Calculated properties

Calculations on the (301) surface plane of AuSi (#62) with r2SCAN yield an E_surf of 0.77 J/m^2.
With r2SCAN, we obtain for the (110) surface plane of Mo4N3 (#44) an E_surf of 2.53 J/m^2.
With r2SCAN+rVV10, we obtain for the (210) surface plane of AlI3Cl4 (#31) (remark: perhaps lowered by a distortion) an E_surf of 0.11 J/m^2.
Calculations on the (211) surface plane of MnFe3Al4 (#139) with r2SCAN yield an E_surf of 1.95 J/m^2.
With r2SCAN, we obtain for the (221) surface plane of FeAl6 (#63) (ISPIN = 1) an E_surf of 1.30 J/m^2.
With r2SCAN, we obtain for the (100) surface of Mg3Hg2Se5 (I-4m2) an E_surf of 0.39 J/m^2.
With r2SCAN, we obtain for the (10-10) surface plane of hexagonal BaAl2O4 (#173) an E_surf of 1.61 J/m^2.
Calculations on the (11-1) surface plane of Na3HgBi (#11) with r2SCAN+rVV10 (remark: perhaps lowered by a distortion) yield an E_surf of 0.42 J/m^2.
Calculations on the (110) surface plane of CaGeSe2 (#6) with r2SCAN yield an E_surf of 0.31 J/m^2.
With r2SCAN, we obtain for the (10-12) surface plane of CdZrN2 (#156) an E_surf of 1.30 J/m^2.
Calculations on the (11-20) surface plane of HoRh3Si7 (#167) with r2SCAN+rVV10 yield an E_surf of 1.80 J/m^2.
With r2SCAN+rVV10, we obtain for the (20-1) surface of C6O2N4F6 (P21/c) an E_surf of 0.12 J/m^2.
Calculations on the (100) surface plane of NdZnGa3 (#107) with r2SCAN yield an E_surf of 0.88 J/m^2.
With r2SCAN, we obtain for the (114) surface plane of TaCo2Al5 (#139) (ISPIN = 1) an E_surf of 2.03 J/m^2.
Calculations on the (21-32) surface plane of SrZn5 (#191) with r2SCAN yield an E_surf of 0.98 J/m^2.
With r2SCAN, we obtain for the (112) surface plane of Hf3Os (#121) an E_surf of 1.97 J/m^2.